Simulation summary

Compound & System & Method & Remark & Result \\
\hline
bare copper(111) & reaction HfCl4 → HfCl3* + Cl* at a full inhibitor layer of hexanethiol (bound by HexSH → C6H13S* + ½ H2; 6.1 per nm²), 1.48 nm² cell, gas at 10 Pa & transition-state theory on optB88-vdW//r2SCAN+rVV10 & not checked against measurements; a product has no bond to the surface, and might desorb; an inhibitor lifts off the surface, over an unknown barrier; from a constrained structure, not a true saddle; includes a rearrangement of the surface; the inhibitors move aside, over an unknown barrier; the product can fall back, so it assumes a further step that takes 1 s; the top may be a constrained point on the way into the layer; with estimated vibrations & log10 of the net rate per site in s⁻¹ at 150 °C, ignoring competing reactions -19.3; log10 of the net rate per site in s⁻¹ at 250 °C, ignoring competing reactions -17.7; log10 of the net rate per site in s⁻¹ at 350 °C, ignoring competing reactions -16.7 \\
polar Pca2₁ ZrO$_{2}$ containing Mg on 3.12% of cation sites together with compensating O-site vacancies on 1.56% of O sites & (001) film at -1% biaxial strain, one quasi-random Zr31MgO63 cell & r2SCAN & not checked against measurements & a-axis length 5.224 Å; b lattice parameter 5.019 Å; unit-cell dimension along the c axis 5.139 Å \\